First-principles data

Compound  Symmetry  Case  Theory  Result
MgZnO2  C2/m  +3% biaxial strain in the (001) plane, other dimensions held  PBEsol  ⟨dNN⟩ 2.120 angstrom; shortest Mg nearest-neighbour distance 2.110 angstrom; largest Mg–ligand distance in the first coordination shell 2.170 angstrom
HfTiC  R3m  +1% biaxial strain in the (0001) plane, other dimensions held  PBE  ⟨dNN⟩ 2.187 angstrom; shortest Hf nearest-neighbour distance 2.280 angstrom; largest Hf–ligand distance in the first coordination shell 2.280 angstrom